Computed values

r2SCAN-L gives Se substituting for C in tetragonal YC2 (I4/mmm) (1 in 16) (remark: doubtful: it includes the strain energy of another functional's geometry) a substitution energy E_sub of 1.6 eV.
r2SCAN predicts that a cadmium-for-copper substitution in Cu2SnTe3 (Cm, #8) (1 out of 10) has a substitution energy E_sub of -0.2 eV.
r2SCAN gives a silicon-for-arsenic substitution (site 1 of 2) in Al5As3Sb2 (Cm, #8) (1 out of 15) (remark: doubtful) a substitution energy E_sub of 2.0 eV.
r2SCAN predicts that an antimony-for-germanium substitution in Zr5SnGe2 (Fmmm, #69) (1 out of 8) has a substitution energy E_sub of 0.3 eV.
r2SCAN gives a magnesium-for-manganese substitution in AlB2-type MnB2 (P6/mmm, #191) (1 out of 8) (remark: doubtful) a substitution energy E_sub of 1.0 eV.
WC predicts that a calcium-for-mercury substitution in stannite Cu2HgGeS4 (1 out of 4) (remark: doubtful: it includes the strain energy of another functional's geometry) has a substitution energy E_sub of -3.3 eV.
PBEsol gives an indium-for-magnesium substitution (6-fold site) in majindeite (Mg2Mo3O8) (1 out of 4) (remark: doubtful: a label or description may not fit the structure that was computed) a substitution energy E_sub of 3.0 eV.
rev-vdW-DF2 predicts that B substituting for Zn in ZnAlPS (R3m) (1 in 16) (remark: doubtful: it includes the strain energy of another functional's geometry) has a substitution energy E_sub of 3.3 eV.
HSE06 gives a tungsten-for-indium substitution (site 1 of 2) in super-Cmcm InSb (1 out of 12) a substitution energy E_sub of 2.7 eV.
PET-OMat-S (machine-learned potential) gives a tellurium-for-tin substitution in rocksalt SnSe (Fm-3m, #225) (1 out of 16) a substitution energy E_sub of 1.4 eV.
PET-OMat-S (machine-learned potential) gives a magnesium-for-indium substitution (site 1 of 6) in In6N3PAs2 (P3m1, #156) (1 out of 18) a substitution energy E_sub of -0.5 eV.
r2SCAN predicts that Cu substituting for Pd in Sc4RhPd2Ga (R-3m) (1 in 8) has a substitution energy E_sub of 1.2 eV.
r2SCAN predicts that a zinc-for-gold substitution in Pd2AuIn (P4/mmm, #123) (1 out of 8) has a substitution energy E_sub of -0.3 eV.
r2SCAN predicts that a manganese-for-titanium substitution in B11 TiAg (P4/nmm, #129) (1 out of 16) has a substitution energy E_sub of 0.6 eV.
OFR2 gives V substituting for Si in TaSi2 (P3112) (1 in 18) (remark: doubtful: it includes the strain energy of another functional's geometry) a substitution energy E_sub of 1.2 eV.
r2SCAN predicts that a cobalt-for-silver substitution in LaAgCdP2 (P3m1, #156) (1 out of 9) has a substitution energy E_sub of 0.3 eV.
HSE06 gives a silicon-for-arsenic substitution (site 1 of 3) in Ga5PAs3Sb (R3m, #160) (1 out of 12) (remark: doubtful: it includes the strain energy of another functional's geometry) a substitution energy E_sub of 1.3 eV.
r2SCAN+SOC predicts that a selenium-for-arsenic substitution (4-fold site) in Ca2AgCu4As3 (C222, #21) (1 out of 9) (remark: doubtful: it includes the strain energy of another functional's geometry) has a substitution energy E_sub of -0.1 eV.
PBEsol predicts that a lead-for-antimony substitution in Au3Sb2 (R-3m, #166) (1 out of 14) has a substitution energy E_sub of 0.1 eV.
r2SCAN+SOC predicts that Zr substituting for Nb in TaNbW2 (F-43m) (1 in 8) has a substitution energy E_sub of 0.8 eV.
HSE06 gives a titanium-for-tantalum substitution in Tl3TaS4 (I-43m, #217) (1 out of 4) (remark: doubtful: it includes the strain energy of another functional's geometry) a substitution energy E_sub of 1.4 eV.
HSE06 gives Cd substituting for Al (next to 6 Al, 2 Pt and 6 Rh) in Rh5PtAl6 (C2/m) (1 in 18) a substitution energy E_sub of 2.1 eV.
rMS-RPBEl predicts that a mercury-for-cadmium substitution in K2BaCd2Te4 (P-1, #2) (1 out of 6) (remark: doubtful: it includes the strain energy of another functional's geometry) has a substitution energy E_sub of 0.5 eV.
r2SCAN+SOC gives a zinc-for-silver substitution (site 3 of 3) in Ag3Cu (P4/nmm, #129) (1 out of 24) (remark: doubtful: it includes the strain energy of another functional's geometry) a substitution energy E_sub of -0.2 eV.